First-principles data

ZnPtCa in Pnma, face: (1 0 1)
functional: r2SCAN
area fraction of {101} facets in the Wulff shape: 22 %